We ran r²SCAN molecular dynamics on the recoil ejection of CuF from the surface of F-modified Cu(111) (1.5 F nm⁻² added to the bare surface) (kick along the outward normal to the group CuF as a whole with ligands that it shared with its neighbours, which has 9 Cu-Cu and 2 F-Cu bonds to the surface and whose Cu lies 1.40 Å below the highest atom, 0.66 nm² cell at 0 K, one trajectory after a recoil of 5.423 eV) (remark: may be off, as the trajectory didn't conserve energy well) and found that its magnetic moment summed over the atomic spheres of the CuF at 15.36 fs is 0.00 μ_B, its magnetic moment summed over the atomic spheres of the CuF at 30.81 fs is 0.00 μ_B, its magnetic moment summed over the atomic spheres of the CuF at 47.17 fs is 0.00 μ_B, its magnetic moment summed over the atomic spheres of the CuF at 66.33 fs is 0.00 μ_B, its magnetic moment summed over the atomic spheres of the CuF at 89.22 fs is 0.00 μ_B and its magnetic moment summed over the atomic spheres of the CuF at 115.37 fs is 0.00 μ_B.